Computed values

Formula  Symmetry  Case  Theory  Remark  Result
cubic TaIrCo4  F-43m  (001) biaxial strain, ε_∥ = +1.5%, ε_⊥ = 0  DFT-PBEsol  -  strain energy 9.286 meV atom⁻¹; average of the two in-plane principal stresses (tension taken as positive) 8.325 GPa
rhombohedral AgF2H  R-3m  (0001) plane strained biaxially by -1%  rSCAN  -  strain energy 0.213 meV atom⁻¹; average of the two in-plane principal stresses (tension taken as positive) -0.114 GPa
cubic Ba2SnTiO6  Fm-3m  -4.5% strain applied along the [110] axis  DFT (r2SCAN)  -  strain energy 25.45 meV atom⁻¹; uniaxial normal stress (compression negative) -13.45 GPa
HBr phase III  Cmc21  -2.4% biaxial strain in the (001) plane  MACE-MPA-0+D3(BJ) (machine-learned potential)  -  strain energy 0.512 meV atom⁻¹; average of the two in-plane principal stresses (tension taken as positive) -0.157 GPa
TaMo15  Pm-3m  +1% biaxial strain in the (001) plane  hybrid DFT (HSE06)  doubtful  strain energy 5.584 meV atom⁻¹
monoclinic ordered Cd0.6Hg0.4Se0.4Te0.6  Cm  (001) biaxial strain, ε_∥ = +1.6%, ε_⊥ = 0  DFT-PBEsol  doubtful: it relaxed to a cell whose proportions differ from the given one's by over 8%  strain energy 4.680 meV atom⁻¹; average of the two in-plane principal stresses (tension taken as positive) 1.540 GPa
VNiSi  Pnma  -3% biaxial strain in the (010) plane  PET-OMat-S (machine-learned potential)  -  strain energy 20.95 meV atom⁻¹; average of the two in-plane principal stresses (tension taken as positive) -9.378 GPa
orthorhombic RuIr3O8  Immm  (100) biaxial strain, ε_∥ = -3%, ε_⊥ = 0  PET-MAD-S 1.6 (machine-learned potential)  -  strain energy 35.26 meV atom⁻¹; average of the two in-plane principal stresses (tension taken as positive) -19.48 GPa
TiBr2Cl  Amm2  +1% biaxial strain in the (100) plane  r2SCAN+D3(BJ)  -  strain energy 0.107 meV atom⁻¹; average of the two in-plane principal stresses (tension taken as positive) 0.269 GPa
tetragonal Na3GaI4  I4/mmm  +3% [110] uniaxial strain, lateral dimensions fixed  DFT (r2SCAN)  -  strain energy 2.350 meV atom⁻¹; uniaxial normal stress (compression negative) 0.790 GPa
monoclinic FeAuSb4  P2/m  (001) plane strained biaxially by +3%  PET-OMat-S (machine-learned potential)  -  strain energy 14.91 meV atom⁻¹; average of the two in-plane principal stresses (tension taken as positive) 3.273 GPa
cubic FeCo7  Fm-3m  (001) plane strained biaxially by -2%  DFT-PBEsol  -  strain energy 8.799 meV atom⁻¹; average of the two in-plane principal stresses (tension taken as positive) -6.743 GPa